We ran PBEsol+DMFT on LuPd₂Ga₂ in I4/mmm (on the lattice of LuPd2Si2) and found that its theoretical band gap is 0.00 eV.